First-principles data

Task: estimate the HSE06+D3(BJ) result for Cl4TeW (space group P-1, triclinic) (remark: without LO-TO splitting).
Answer: highest Γ-point phonon frequency 387 1/cm

Task: estimate the r2SCAN+SOC result for TiWMoSi6 (space group Fmm2).
Answer: volume per atom 14 Å³ per atom

Q: What does WC give for Be3PbSSe2Te (space group Cm, monoclinic) (remark: doubtful)?
A: The hole effective mass (harmonic mean over directions) is 0.574 m_e.

Q: What does r²SCAN give for BeSe3TeZn3 (space group P3m1, trigonal)?
A: The density ρ is 5.183 g/cc, the mean nearest-neighbour distance is 2.399 Å, the lattice parameter a is 3.998 Å, the unit cell dimension c is 13.19 Å and the mean Be-site bond distance (CN = 4) is 2.359 Å.

Task: estimate the r2SCAN+D3(BJ) result for Li2LaLuTe4 (space group P2/m) (remark: doubtful: it includes the strain energy of another functional's geometry).
Answer: E_form -1.5 eV/atom

Task: estimate the HSE result for Cd3Se7Zn4 (space group R3, rhombohedral) (remark: without LO-TO splitting).
Answer: highest Γ-point phonon frequency 210 1/cm

Task: estimate the GGA-PBEsol result for CdMg2Se5Zn2 (space group R3m, rhombohedral) (+1.5% biaxial strain in the (0001) plane) (remark: doubtful).
Answer: orientationally averaged electronic relative permittivity ε_r,∞ 6.416 and static refractive index n(0) averaged over directions 2.533

Task: estimate the GGA-PBEsol result for Ge3S2Se2Sn (space group R3m, rhombohedral) (at 6 GPa).
Answer: relative change in volume ΔV/V_0 -8.928 %

Q: What does GGA-PBEsol give for Ag3Cl6Cu2Na (space group C2, monoclinic) (remark: doubtful: the cell and its end members may not have kept one structure)?
A: The mixing energy relative to CuAgCl2 and NaAgCl2 in the P-4m2 structure is -2.19 meV/atom.

Task: estimate the HSE result for AgBiGa2Se2 (space group I-4m2, tetragonal).
Answer: theoretical bandgap energy 0.0 eV

Task: estimate the HSE result for Mg3Mn2Y4Zn3 (space group I4/mmm, tetragonal).
Answer: net magnetic moment μ 0.7 μB per atom

Task: estimate the PET-OMat-S (machine-learned potential) result for PdSrTe (space group F-43m, cubic).
Answer: volume per atom 28 Å³ per atom

Q: What does MEAM (force field) give for CoPt3 (space group Pm-3m, cubic)?
A: The lowest Γ-point phonon frequency excluding acoustic modes (imaginary reported as negative) is 124.3 1/cm.

Q: What does r2SCAN+SOC give for W3Mo5 (space group C2)?
A: The mean density of states in a window of roughly ±0.2 eV centred on E_F is 0.491 states/eV per atom.

Task: estimate the r²SCAN result for PPdSr (space group I4_1md, tetragonal) (-1% uniaxial strain along [100]).
Answer: unit cell dimension c 14.47 Å, density ρ 5.769 g/cc, mean nearest-neighbour distance 2.676 Å, shortest Sr–X distance (X in the first shell) 3.187 Å, longest Sr bond length in the first coordination shell 3.232 Å and mean strain normal to the load axis 0.275 %

Q: What does WC give for Pt2Si2Zn (space group C2/m, monoclinic)?
A: The E_form is -0.5 eV/atom.

Q: What does PET-OMAD-S (machine-learned potential) give for AlIn2MgSr (space group I-4m2, tetragonal)?
A: The E_form is -0.3 eV/atom.

Q: What does HSE give for Ag2CuO (space group C2/m, monoclinic)?
A: The theoretical bandgap energy is 0.0 eV.

Q: What does GGA-PBEsol give for FeIn (space group Pm-3m, cubic)?
A: The mean density of states in a window of roughly ±0.2 eV centred on E_F is 1.263 states/eV per atom, the mean magnitude of the group velocity on the Fermi surface is 3.037 10⁵ m/s, the degree of spin polarisation around E_F is -68.47 % and the maximum atom-resolved spin moment is 2.101 μ_B.

Task: estimate the MACE-MPA-0 (machine-learned potential) result for Cs2RuZnC6N6 (space group Fm-3m) (remark: without LO-TO splitting).
Answer: highest Γ-point phonon frequency 2142 1/cm

Q: What does r2SCAN+D3(BJ) give for In4SSe5 (space group Cm, monoclinic)?
A: The theoretical bandgap energy is 0.9 eV.

Task: estimate the GGA-PBEsol result for InN2Sc (space group P-4m2, tetragonal).
Answer: conduction-band effective mass 0.27 m_e

Task: estimate the r²SCAN result for Bi2ClInSe3Te (space group Cm, monoclinic) (remark: doubtful).
Answer: hole effective mass (harmonic mean over directions) 0.492 m_e

Task: estimate the TPSSh result for AuGaTi (space group F-43m, cubic) (-3.6% biaxial strain in the (001) plane, other dimensions held).
Answer: theoretical minimum direct band gap 1.242 eV

Task: estimate the GGA-PBEsol result for GeSnSe2 (space group P4/mmm).
Answer: lowest Γ-point phonon frequency excluding acoustic modes (imaginary reported as negative) -96.63 1/cm

Task: estimate the GGA-PBEsol result for Al2AsGa2Sb3 (space group Cm, monoclinic).
Answer: volume per atom 27 Å³ per atom

Q: What does GGA-PBEsol give for STeTl (space group Cmcm, orthorhombic) (at 4.5 GPa) (remark: doubtful)?
A: The mean density of states in a window of roughly ±0.2 eV centred on E_F is 0.373 states/eV per atom.

Task: estimate the GGA-PBEsol result for PtAl7 (space group Fm-3m).
Answer: volume per atom 15 Å³ per atom

Task: estimate the optB86b-vdW result for zinc telluride (space group P6_422, hexagonal) (+6.75% shear strain between [0001] and [1-100]).
Answer: lowest Γ-point phonon frequency excluding acoustic modes (imaginary reported as negative) 34.28 1/cm

Q: What does r²SCAN give for AlB2N2P (space group I-4m2, tetragonal) (+3% uniaxial strain along [001])?
A: The volume per atom is 9 Å³ per atom.

Q: What does optB88-vdW give for CaGa3Ru2 (space group P6/mmm, hexagonal)?
A: The volume per atom is 18 Å³ per atom.

Q: What does GGA-PBEsol give for BiLi2PSr2 (space group P-6m2, hexagonal)?
A: The bulk modulus B_0 is 38 GPa.